DFT results

Calculations on the (100) BaPdSi3 surface in I4mm (d_slab = 4.4 Å) with r2SCAN+SOC yield a surface energy γ of 0.8 J m⁻².
Calculations on the (11-20) Co2NiAl3 surface in P3m1 (d_slab = 5.4 Å) with HISS (remark: doubtful: it includes the strain energy of another functional's geometry) yield a surface energy γ of 1.5 J m⁻².
Calculations on the (001) VNi surface in P4/nmm (d_slab = 10.8 Å) with r2SCAN+rVV10 yield a surface energy γ of 3.3 J m⁻².
With PBEsol, we obtain for the (010) Pb4SSeTe2 surface in Cm (d_slab = 4.4 Å) a surface energy γ of 0.3 J m⁻².
Calculations on the (001) YbB12 surface in Fm-3m (d_slab = 11.2 Å) with r2SCAN yield a surface energy γ of 3.8 J m⁻².
Calculations on the (110) surface of GeSiC in I41md (7.1 Å film) with rev-vdW-DF2 (remark: doubtful: it includes the strain energy of another functional's geometry) yield a surface energy γ of 1.3 J m⁻².
Calculations on the (311) surface of Mg2Si in Fm-3m (11.4 Å film) with r2SCAN yield a surface energy γ of 1.3 J m⁻².
Calculations on the (111) Ca2RuH6 surface in Fm-3m (d_slab = 8.2 Å) with MACE-MPA-0 (machine-learned potential) yield a surface energy γ of 0.6 J m⁻².
With MEAM (force field), we obtain for the (100) Ti2Ni2Al surface in P4/mbm (d_slab = 10.1 Å) a surface energy γ of 2.4 J m⁻².
Calculations on the (110) PdCrO4 surface in I4_1md (d_slab = 6.7 Å) with r2SCAN yield a surface energy γ of 0.9 J m⁻².
With r2SCAN+rVV10, we obtain for the (11-20) Co3PdNi2 surface in P3m1 (d_slab = 6.3 Å) (remark: doubtful: it includes the strain energy of another functional's geometry) a surface energy γ of 2.4 J m⁻².
With LDA, we obtain for the (11-20) Ir2CoAl surface in P3m1 (d_slab = 5.4 Å) (remark: doubtful: it includes the strain energy of another functional's geometry) a surface energy γ of 3.1 J m⁻².
With PBEsol, we obtain for the (110) half-Heusler TiNiGe surface (d_slab = 11.9 Å) a surface energy γ of 2.4 J m⁻².
With HSE12s, we obtain for the (010) surface of Sr2AgAl in P21/m (9.3 Å film) (remark: doubtful: it includes the strain energy of another functional's geometry) a surface energy γ of 0.6 J m⁻².
With HSE06, we obtain for the (110) Nb5Mo4 surface in I4/mmm (d_slab = 6.8 Å) (remark: doubtful: it includes the strain energy of another functional's geometry) a surface energy γ of 2.8 J m⁻².
Calculations on the (110) CuSnSb surface in F-43m (d_slab = 9.1 Å) with r2SCAN+SOC yield a surface energy γ of 0.5 J m⁻².
With PBEsol, we obtain for the (100) surface of BaAl2S4 in I422 (7.7 Å film) a surface energy γ of 0.2 J m⁻².
With PET-OMAD-S (machine-learned potential), we obtain for the (100) TiTaW4 surface in Cmmm (d_slab = 6.7 Å) a surface energy γ of 3.1 J m⁻².
Calculations on the (010) MgZn6Ga2 surface in Immm (d_slab = 7.4 Å) with HSE06 (remark: doubtful: it includes the strain energy of another functional's geometry) yield a surface energy γ of 0.7 J m⁻².
With PBEsol, we obtain for the (11-20) NaCrSe2 surface in R3m (d_slab = 9.3 Å) a surface energy γ of 0.7 J m⁻².
Calculations on the (001) TaNi4P2 surface in P4_2/mnm (d_slab = 7.0 Å) with MACE-MPA-0 (machine-learned potential) yield a surface energy γ of 1.9 J m⁻².
With r2SCAN, we obtain for the (010) Pb4SnS3Se2 surface in Imm2 (d_slab = 11.9 Å) a surface energy γ of 0.1 J m⁻².
Calculations on the (100) FePdNi surface in I4mm (d_slab = 6.5 Å) with r2SCAN (remark: doubtful: it includes the strain energy of another functional's geometry) yield a surface energy γ of 2.1 J m⁻².
With r2SCAN, we obtain for the (001) Pt2Ni8Ga surface in C2/m (d_slab = 10.9 Å) a surface energy γ of 2.4 J m⁻².
With r2SCAN+SOC, we obtain for the (0001) Pd3AuBi6Sb2 surface in R-3 (d_slab = 11.9 Å) (remark: doubtful: it includes the strain energy of another functional's geometry) a surface energy γ of 0.7 J m⁻².
Calculations on the (100) CaInO2Cl surface in C2/m (d_slab = 10.8 Å) with r2SCAN yield a surface energy γ of 0.8 J m⁻².
With PBEsol, we obtain for the (110) surface of Ta5Nb3 in P4/mmm (11.6 Å film) a surface energy γ of 2.5 J m⁻².
With HSE06, we obtain for the (001) Ti4Nb2Mo surface in P-1 (d_slab = 6.0 Å) (remark: doubtful: it includes the strain energy of another functional's geometry) a surface energy γ of 2.3 J m⁻².
Calculations on the (101) Zr2TiZn3 surface in P4/mmm (d_slab = 6.1 Å) with HISS (remark: doubtful: it includes the strain energy of another functional's geometry) yield a surface energy γ of 2.2 J m⁻².
Calculations on the (11-20) PtNi3Al6 surface in P3m1 (d_slab = 8.1 Å) with r2SCAN yield a surface energy γ of 1.8 J m⁻².
Calculations on the (100) surface of Co2NiAg in I4/mmm (3.6 Å film) with r2SCAN yield a surface energy γ of 1.5 J m⁻².
Calculations on the (110) surface of Rb2TcCl2I4 in C2/m (6.1 Å film) with r2SCAN yield a surface energy γ of 0.1 J m⁻².